Simulation summary

Calculations on Ca2MgNi4In3 [P-4m2] with SevenNet-0 (machine-learned potential) (remark: doubtful: it relaxed to a cell whose proportions differ from the given one's by over 8%) yield a volume of 19.9 Å³ per atom.
With DFT (r2SCAN), we obtain for monoclinic MnGe7SeTe7 [Cm] a volume of 26.9 Å³ per atom.
With DFT (r2SCAN), we obtain for tetragonal Mn3AuN [P-4m2] (-3% biaxial strain parallel to (110)) a volume of 12.7 Å³ per atom.
With DFT (PBEsol), we obtain for LiYNiSn [F-43m] a volume of 16.9 Å³ per atom.